Simulation summary

crystal; symmetry; theory; calculated band gap [eV]
NaBC; P6₃/mmc; HSE; 1.8
RaGeSi5N8; Pmn21; HSE; 4.6
InReN₂; I-42d; HSE; 0.0
NiCu₈P₃; P6₃; HSE; 0.0